DFT results

* Tl$_2$ZnSiTe$_4$ (I$\bar{4}$2m), point defect Vac$_\text{Te}^{0}$, 32-atom cell, from the pure elements: LDA E$_{form}$ 1.76 eV
* Ca$_3$Cu$_8$Ga$_3$ (P$\bar{1}$), point defect Vac$_\text{Ca}^{0}$ (4-fold site), 28-atom cell: r2SCAN D(E) averaged from about 0.4 eV below to about 0.4 eV above E$_F$ 0.399 states/eV per atom